Computed values

With DFT (r2SCAN), we obtain for Nb2Si in I4/mcm a L* value of 79, an a* (CIELAB colour) of 1, a colour coordinate b* of 0.00 and a C* value in CIELAB color space of 1.

Calculations on Ba2ZnAsN in P21/m, #11 with r2SCAN+rVV10 yield a ratio of bulk to shear moduli (K/G) of 1.89, a v_l of 3.88 km/s, a shear-wave speed c_s of 2.16 km/s, a Debye velocity of 2.41 km/s, a θ_D of 243 K and a minimum lattice thermal conductivity κ_min of 0.52 W/m·K.